Calculated properties

Compound; Symmetry; Functional; Remark; E_mix (ref. Ca₄Bi₄O₈IBr₃ and Ca₄Bi₄O₈ICl₃, both Cm) [meV/atom]
triclinic Ca₄Bi₄O₈IBr₂Cl; P1; optB88-vdW; doubtful: it includes the strain energy of another functional's geometry; 1.496